formula, symmetry, case, functional, result
Rh₂MoTi₃, No. 164, -, HSE06, computed band gap 0.00 eV
Sr3Al2SnGe, Imm2, "(100) surface, 10.8 Å film", SevenNet-0 (machine-learned potential), E_surf 0.64 J/m2
Pd₅Se₄, No. 14, "substitutional S on the Se site (S_{Se}) (site 1 of 2), substituted fraction x = 1/16", PBEsol, "near-Fermi-level density of states (DOS, window half-width ≈ 0.4 eV) 0.437 states/eV per atom"
ZrTiN, C2/m, -, vdW-DF-C09, computed band gap 0.00 eV